| Compound | Space group | Functional | Bulk modulus K [GPa] |
|---|---|---|---|
| HHfN | F-43m | DFT (r2SCAN) | 221 |